{"compound": "hydroxylated monoclinic HfO2(-111), with 2.3 terminal OH and 2.3 bridging OH per nm²", "system": "N atom (in C9H17N2Zr; bonded to 2 C and Zr, and to Hf of the surface; one of 2 alike) of the adsorbed product of the step O-H* + ZrCp(NMe2)3 → O-Zr(C5H5)(NMe2)2* + HNMe2, coverage 0.76 per nm²", "method": "r²SCAN ΔSCF on r²SCAN+rVV10 geometries", "remark": "its lab check passed, but had no case like this; the product may have lower forms", "core-level N 1s binding energy (from the vacuum level of the adsorbate-free surface, calibrated to one measured line) [eV]": 403.02}
{"compound": "amorphous Ta₂O₅ with 4.7 OH groups/nm²", "system": "N atom (in C8H20N2OTa; bonded to 2 C and Ta) of the adsorbed product of the step O-Ta(NtBu)(NEt2)2* + H2O → O-Ta(NtBu)(NEt2)(OH)* + HNEt2 (earlier: Ta(NtBu)(NEt2)3 binds at O-H and loses NEt2 as HNEt2), adsorption density 0.79 nm⁻²", "method": "r²SCAN ΔSCF on r²SCAN+rVV10 geometries", "remark": "its lab check passed, but had no case like this; one small patch, and a learned potential made the glass; the surface is metastable, as it has a lower form; the product may have lower forms", "core-level N 1s binding energy (from the vacuum level of the adsorbate-free surface, calibrated to one measured line) [eV]": 402.90}
{"compound": "H_fcc/Ru(0001) at θ_H = 1", "system": "N atom (in C16H41HfN4, which has no bond to the surface; bonded to H, 2 C and Hf) of reacted Hf(NEt2)4 (turned into C16H41HfN4 (with H from the slab, with no bond to the surface)), adsorption density 0.63 nm⁻²", "method": "r²SCAN ΔSCF on r²SCAN+rVV10 geometries", "remark": "its lab check passed, but had no case like this; other products may be lower; the hole is probably overscreened in this small cell", "core-level N 1s binding energy (from the Fermi level, calibrated to one measured line) [eV]": 400.80}
{"compound": "hydroxylated anatase TiO2(001), with 4.7 terminal OH per nm²", "system": "N atom (in C11H24N3Zr; bonded to 2 C and Zr; N-C 1.44 to 1.45 Å, N-Zr 2.02 Å) of reacted ZrCp(NMe2)3 (turned into C11H24N3Zr (with H from the slab, on O)), coverage 0.78 per nm²", "method": "r²SCAN ΔSCF on r²SCAN+rVV10 geometries", "remark": "its lab check passed, but had no case like this; the real surface's full reconstruction is left out; other products may be lower", "core-level N 1s binding energy (from the vacuum level of the adsorbate-free surface, calibrated to one measured line) [eV]": 402.85}
{"compound": "clean Pt(111)", "system": "N atom (in C6H18N3Ti; bonded to 2 C and Ti) of the adsorbed product of the step Ti(NMe2)4 → Ti(NMe2)3* + NMe2*, adsorption density 0.94 nm⁻²", "method": "r²SCAN ΔSCF on r²SCAN+rVV10 geometries", "remark": "its lab check passed, but had no case like this; the program warned about the relaxation's electronic state; the product may have lower forms", "core-level N 1s binding energy (from the Fermi level, calibrated to one measured line) [eV]": 397.77}
{"compound": "clean Ir(111)", "system": "N atom (in C8H20N2Si; bonded to H, C and Si, and to Ir of the surface) of reacted SiH2(NHtBu)2 (split into C8H20N2Si (on Ir) and 2 × H (on Ir)), adsorption density 0.63 nm⁻²", "method": "r²SCAN ΔSCF on r²SCAN+rVV10 geometries", "remark": "its lab check passed, but had no case like this; other products may be lower", "core-level N 1s binding energy (from the Fermi level, calibrated to one measured line) [eV]": 398.37}
{"compound": "clean GaN(10-10)", "system": "N atom (bonded to 2 C and Sn; one of 2 alike) of intact adsorbed Sn(NMe2)4, adsorption density 1.01 nm⁻²", "method": "HSE06 ΔSCF on r²SCAN+rVV10 geometries", "remark": "its lab check passed, but had no case like this", "core-level N 1s binding energy (from the vacuum level of the adsorbate-free surface, calibrated to one measured line) [eV]": 403.04, "core-level N 1s binding-energy shift (relative to the substrate's own line) [eV]": 1.26}
{"compound": "bare β-Si3N4(0001)", "system": "surface N atom (bonded to 2 Si, and to Si of the adsorbate; 0.3 Å below the adsorbate-free surface's top heavy atom) beside intact adsorbed SiHCl3, coverage 0.67 per nm²", "method": "PBEsol ΔSCF on r²SCAN+rVV10 geometries", "remark": "its lab check passed, but had no case like this; the surface is metastable, as it has a lower form; at best metastable, as a reacted form is lower", "core-level N 1s binding energy (from the vacuum level of the adsorbate-free surface, calibrated to one measured line) [eV]": 403.99, "core-level N 1s binding-energy shift (relative to the substrate's own line) [eV]": 1.18}
{"compound": "monoclinic HfO₂(010) sandwiched between TiN(001) electrodes with an excess of 7.5 O atoms/nm²", "system": "N atom (bonded to 6 Ti at 2.09 to 2.24 Å; 2.9 Å from the defect's centre; 4.4 Å into the electrode from the electrode's other outer plane) at O on N's site (4.4 Å into the electrode from the electrode's outer plane) in a stack", "method": "PBEsol ΔSCF on r²SCAN geometries", "remark": "atoms' shifts narrowly missed their lab check; one small model of the interface", "core-level N 1s binding energy (from the Fermi level, calibrated to one measured line) [eV]": 397.17, "core-level N 1s binding-energy shift (relative to the mean line inside the electrode without the defect) [eV]": -0.12, "initial-state part of the N 1s shift (relative to the mean line inside the electrode without the defect) [eV]": -0.11, "final-state (screening) part of the N 1s shift (relative to the mean line inside the electrode without the defect) [eV]": -0.01}
{"compound": "AlN(10-10) with one NH₂ adsorbed at each top-layer Al site and one H at each top-layer N site", "system": "surface N atom (bonded to 2 H and Al, and to Ti of the adsorbate; 0.1 Å above the adsorbate-free surface's top heavy atom) beside the adsorbed product of the step N-H* + TiCl4 → N-TiCl3* + HCl, adsorption density 1.08 nm⁻²", "method": "r²SCAN ΔSCF on r²SCAN+rVV10 geometries", "remark": "its lab check passed, but had no case like this; the product may have lower forms", "core-level N 1s binding energy (from the vacuum level of the adsorbate-free surface, calibrated to one measured line) [eV]": 402.36, "core-level N 1s binding-energy shift (relative to the substrate's own line) [eV]": 1.49, "initial-state part of the N 1s shift (relative to the substrate's own line) [eV]": 0.63, "final-state (screening) part of the N 1s shift (relative to the substrate's own line) [eV]": 0.86}
{"compound": "pristine NiSi(010) in the Pnma setting with b as the smallest lattice parameter", "system": "N atom (bonded to 2 C and Si, and to Si of the surface) of intact adsorbed SiH3(NMe2), adsorption density 0.89 nm⁻²", "method": "r²SCAN ΔSCF on r²SCAN+rVV10 geometries", "remark": "its lab check passed, but had no case like this; the thin slab distorts; the surface is metastable, as it has a lower form", "core-level N 1s binding energy (from the Fermi level, calibrated to one measured line) [eV]": 400.09}
{"compound": "TiN(111)/Hf₀.₅Zr₀.₅O₂/TiN(111) heterostructure with an orthorhombic Hf₀.₅Zr₀.₅O₂ layer", "system": "N atom (bonded to 4 Ti at 1.85 to 2.42 Å; 2.2 Å from the defect's centre; 0.4 Å into the electrode from the electrode's outer plane that the polarization points towards) at interstitial O (2.6 Å into the electrode from the electrode's outer plane that the polarization points towards) in a stack", "method": "LAK ΔSCF on r²SCAN geometries", "remark": "atoms' shifts narrowly missed their lab check; one small model of the interface; a lower structure may be missing; the stack's own moments are left out", "core-level N 1s binding energy (from the Fermi level, calibrated to one measured line) [eV]": 396.10, "core-level N 1s binding-energy shift (relative to the mean line inside the electrode without the defect) [eV]": -0.89}
{"compound": "α-cristobalite SiO₂(101) with a surface OCH₃ density of 4.9 nm⁻²", "system": "N atom (in C2H6N; bonded to 2 C, and to C of the surface) of reacted SiMe3(NMe2) (split into C3H9Si (on O) and C3H9N (with CH3 from the slab, with no bond to the surface)), adsorption density 0.61 nm⁻²", "method": "r²SCAN ΔSCF on r²SCAN+rVV10 geometries", "remark": "its lab check passed, but had no case like this; other products may be lower", "core-level N 1s binding energy (from the vacuum level of the adsorbate-free surface, calibrated to one measured line) [eV]": 403.89}
{"compound": "clean MgO(100)", "system": "N atom (bonded to 2 C and Sn, and to Mg of the surface; one of 3 alike) of intact adsorbed Sn(NMe2)4, adsorption density 0.71 nm⁻²", "method": "r²SCAN ΔSCF on r²SCAN+rVV10 geometries", "remark": "its lab check passed, but had no case like this", "core-level N 1s binding energy (from the vacuum level of the adsorbate-free surface, calibrated to one measured line) [eV]": 402.77}
{"compound": "hydroxylated wurtzite ZnO(0001), with 5.6 bridging OH per nm²", "system": "N atom (bonded to 3 Si, and to Zn of the surface) of intact adsorbed trisilylamine, coverage 0.92 per nm²", "method": "HSE06 ΔSCF on r²SCAN+rVV10 geometries", "remark": "its lab check passed, but had no case like this; the slab has an unscreened polarization field; the slab's own field lowers the top's lines by roughly 0.2 eV against the substrate's; at best metastable, as a reacted form is lower; a bond of the surface opens", "core-level N 1s binding energy (from the vacuum level of the adsorbate-free surface, calibrated to one measured line) [eV]": 401.12}
{"compound": "bare cubic TaN(100), distorted", "system": "N atom (in C6H18N3Sn; bonded to 2 C and Sn) of reacted Sn(NMe2)4 (split into C6H18N3Sn (on Ta) and C2H6N (on Ta)), coverage 0.65 per nm²", "method": "RPBE ΔSCF on r²SCAN+rVV10 geometries", "remark": "its lab check passed, but had no case like this; the thin slab distorts; the surface is metastable, as it has a lower form; the slab is probably too thin, so it may be 0.4 eV off; other products may be lower; the hole is probably overscreened in this small cell", "core-level N 1s binding energy (from the Fermi level, calibrated to one measured line) [eV]": 398.79, "core-level N 1s binding-energy shift (relative to the substrate's own line) [eV]": 0.34}
{"compound": "clean InAs(110)", "system": "N atom (in H3N2; bonded to 2 H and N, and to In of the surface) of the adsorbed product of the step N2H4 → NHNH2* + H* (N2H4 dissociates at a bond to H), adsorption density 0.64 nm⁻²", "method": "HSE06 ΔSCF on r²SCAN+rVV10 geometries", "remark": "its lab check passed, but had no case like this; the product may have lower forms", "core-level N 1s binding energy (from the vacuum level of the adsorbate-free surface, calibrated to one measured line) [eV]": 404.74}
{"compound": "amorphous InGaZnO₄ with 6.9 OH groups/nm²", "system": "N atom (in a molecule with no bond to the surface; bonded to 2 C and Si; accepting an H bond from O) of intact adsorbed SiH3(NiPr2), adsorption density 0.86 nm⁻²", "method": "HSE06 ΔSCF on r²SCAN+rVV10 geometries", "remark": "its lab check passed, but had no case like this; one small patch, and a learned potential made the glass; the surface is metastable, as it has a lower form", "core-level N 1s binding energy (from the vacuum level of the adsorbate-free surface, calibrated to one measured line) [eV]": 403.42}
{"compound": "monoclinic ZrO₂(-111) hydroxylated to 4.5 bridged OH groups/nm²", "system": "N atom (in C16H41HfN4; bonded to H, 2 C and Hf; donating an H bond to O) of reacted Hf(NEt2)4 (turned into C16H41HfN4 (with H from the slab, on O)), adsorption density 0.56 nm⁻²", "method": "r²SCAN ΔSCF on r²SCAN+rVV10 geometries", "remark": "its lab check passed, but had no case like this; other products may be lower", "core-level N 1s binding energy (from the vacuum level of the adsorbate-free surface, calibrated to one measured line) [eV]": 404.02}
{"compound": "amorphous Al₂O₃ with 7.2 OH groups/nm²", "system": "N atom (in a molecule with no bond to the surface; bonded to 3 Si) of intact adsorbed trisilylamine, adsorption density 0.90 nm⁻²", "method": "HSE06 ΔSCF on r²SCAN+rVV10 geometries", "remark": "its lab check passed, but had no case like this; one small patch, and a learned potential made the glass; the surface is metastable, as it has a lower form", "core-level N 1s binding energy (from the vacuum level of the adsorbate-free surface, calibrated to one measured line) [eV]": 402.63}
{"compound": "clean Cu(111)", "system": "N atom (bonded to 2 C and Ti; N-C 1.45 Å, N-Ti 1.94 Å) of intact adsorbed Ti(NMe2)4, adsorption density 0.67 nm⁻²", "method": "r²SCAN ΔSCF on r²SCAN+rVV10 geometries", "remark": "its lab check passed, but had no case like this; the hole is probably overscreened in this small cell; a charge-transfer final state, so the main line may lie higher", "core-level N 1s binding energy (from the Fermi level, calibrated to one measured line) [eV]": 398.17}
{"compound": "bare Si(100) p(2×2) surface with tilted dimers", "system": "N atom (bonded to H, C and Si, and to Si of the surface) of intact adsorbed SiH2(NHtBu)2, adsorption density 0.42 nm⁻²", "method": "r²SCAN ΔSCF on r²SCAN+rVV10 geometries", "remark": "its lab check passed, but had no case like this; at best metastable, as a reacted form is lower", "core-level N 1s binding energy (from the vacuum level of the adsorbate-free surface, calibrated to one measured line) [eV]": 404.69}
{"compound": "(111) surface of TiN with a full NH overlayer where the next nitrogen layer would lie", "system": "surface N atom (bonded to H and 3 Ti, and to Zr of the adsorbate; 0.1 Å above the adsorbate-free surface's top heavy atom; one of 2 alike) beside the adsorbed product of the step N-H* + Zr(NMe2)4 → N-Zr(NMe2)3* + HNMe2, adsorption density 1.08 nm⁻²", "method": "r²SCAN ΔSCF on r²SCAN+rVV10 geometries", "remark": "its lab check passed, but had no case like this; an idealized termination; the product may have lower forms", "core-level N 1s binding energy (from the Fermi level, calibrated to one measured line) [eV]": 396.90, "core-level N 1s binding-energy shift (relative to the substrate's own line) [eV]": -0.32, "initial-state part of the N 1s shift (relative to the substrate's own line) [eV]": -0.82, "final-state (screening) part of the N 1s shift (relative to the substrate's own line) [eV]": 0.50}
{"compound": "clean Mo(110)", "system": "N atom (bonded to 2 H and C, and to Mo of the surface) of intact adsorbed MeNH2, adsorption density 0.89 nm⁻²", "method": "PBEsol ΔSCF on r²SCAN+rVV10 geometries", "remark": "its lab check passed, but had no case like this", "core-level N 1s binding energy (from the Fermi level, calibrated to one measured line) [eV]": 400.00}
{"compound": "clean W(110)", "system": "N atom (in C6H14N; bonded to 2 C, and to 2 W of the surface) of the adsorbed product of the step SiH3(NiPr2) → SiH3* + NiPr2*, adsorption density 0.88 nm⁻²", "method": "PBEsol ΔSCF on r²SCAN+rVV10 geometries", "remark": "its lab check passed, but had no case like this; the product may have lower forms", "core-level N 1s binding energy (from the Fermi level, calibrated to one measured line) [eV]": 398.54}
{"compound": "(0001) face of hexagonal-phase La₂O₃ after hydroxylation, with OH at an areal density of 10.0 nm⁻²", "system": "N atom (in C6H17N2OZr; bonded to 2 C and Zr; one of 2 alike) of the adsorbed product of the step O-Zr(NEtMe)3* + H2O → O-Zr(NEtMe)2(OH)* + HNEtMe (earlier: Zr(NEtMe)4 binds at O-H and loses NEtMe as HNEtMe), adsorption density 0.83 nm⁻²", "method": "r²SCAN ΔSCF on r²SCAN+rVV10 geometries", "remark": "its lab check passed, but had no case like this; one of several forms of this termination; the surface is metastable, as it has a lower form; the product may have lower forms; a little less sure, as it converged slowly", "core-level N 1s binding energy (from the vacuum level of the adsorbate-free surface, calibrated to one measured line) [eV]": 401.10}
{"compound": "dimerized (100) surface of Si₀.₅Ge₀.₅ with (2×1) periodicity and one hydrogen atom adsorbed on each dimer atom", "system": "N atom (in C4H12NSi; bonded to 2 C and Si) of the adsorbed product of the step Si-H* + SiH2(NEt2)2 → Si-SiH2(NEt2)* + HNEt2, adsorption density 0.82 nm⁻²", "method": "HSE06 ΔSCF on r²SCAN+rVV10 geometries", "remark": "its lab check passed, but had no case like this; one random arrangement of the alloy; the product may have lower forms", "core-level N 1s binding energy (from the vacuum level of the adsorbate-free surface, calibrated to one measured line) [eV]": 402.75}
{"compound": "orthorhombic Hf₀.₅Zr₀.₅O₂ capacitor with W(001) electrodes and 6.0 excess oxygen atoms per nm²", "system": "added N atom (bonded to 4 W at 1.90 to 2.17 Å; in the electrode's outer plane that the polarization points towards) at interstitial N (in the electrode's outer plane that the polarization points towards) in a stack", "method": "LAK ΔSCF on r²SCAN geometries", "remark": "atoms' shifts narrowly missed their lab check; one small model of the interface; the stack has a lower, rebuilt form; atoms move off their sites; the oxide's binding energies are probably too high", "core-level N 1s binding energy (from the Fermi level, calibrated to one measured line) [eV]": 397.39}
{"compound": "clean InP(110)", "system": "N atom (in C2H6N; bonded to 2 C, and to P of the surface) of reacted Sn(NMe2)4 (split into C6H18N3Sn (on In) and C2H6N (on P)), adsorption density 0.68 nm⁻²", "method": "HSE06 ΔSCF on r²SCAN+rVV10 geometries", "remark": "its lab check passed, but had no case like this; other products may be lower", "core-level N 1s binding energy (from the vacuum level of the adsorbate-free surface, calibrated to one measured line) [eV]": 403.73}
{"compound": "bare Ge(100) p(2×2) surface with tilted dimers", "system": "N atom (in C8H24N4Ta; bonded to 2 C and Ta, and to Ge of the surface) of the adsorbed product of the step Ta(NMe2)5 → Ta(NMe2)4* + NMe2*, adsorption density 0.78 nm⁻²", "method": "HSE06 ΔSCF on r²SCAN+rVV10 geometries", "remark": "its lab check passed, but had no case like this; the product may have lower forms", "core-level N 1s binding energy (from the vacuum level of the adsorbate-free surface, calibrated to one measured line) [eV]": 404.35}
{"compound": "clean GaAs(110)", "system": "N atom (bonded to H and 2 Si, and to Ga of the surface) of intact adsorbed SiMe3(NHSiMe3), adsorption density 0.74 nm⁻²", "method": "r²SCAN ΔSCF on r²SCAN+rVV10 geometries", "remark": "its lab check passed, but had no case like this", "core-level N 1s binding energy (from the vacuum level of the adsorbate-free surface, calibrated to one measured line) [eV]": 403.69}
{"compound": "amorphous HfO2 between TaN(001) electrodes with 4.8 more O per nm²", "system": "N atom (bonded to 1 Ta at 1.90 Å and 2 Hf at 2.19 Å; 0.1 Å from the defect's centre; 1.9 Å into the amorphous HfO2 from the electrode's outer plane) at an O vacancy (2.0 Å into the amorphous HfO2 from the electrode's outer plane) in a stack", "method": "PBEsol ΔSCF on r²SCAN geometries", "remark": "atoms' shifts narrowly missed their lab check; one small model of the interface; the stack has a lower, rebuilt form; includes a wider rearrangement of the stack; atoms move off their sites", "core-level N 1s binding energy (from the Fermi level, calibrated to one measured line) [eV]": 396.56, "core-level N 1s binding-energy shift (relative to the mean line inside the electrode without the defect) [eV]": -1.74, "initial-state part of the N 1s shift (relative to the mean line inside the electrode without the defect) [eV]": -1.81, "final-state (screening) part of the N 1s shift (relative to the mean line inside the electrode without the defect) [eV]": 0.07}